Calculated properties

Q: What does DFT-PBEsol give for the (001) face of FeB-type NiY (film 10.8 angstroms in thickness)?
A: The ⟨dNN⟩ is 2.586 angstrom, the film thickness (nucleus to nucleus) is 9.511 angstrom and the smallest interatomic separation is 2.419 angstrom.

Task: estimate the DFT-PBEsol result for the (001) face of C49 HfSi2 (film 3.6 angstroms in thickness).
Answer: ⟨dNN⟩ 2.498 angstrom, film thickness (nucleus to nucleus) 2.119 angstrom and smallest interatomic separation 2.382 angstrom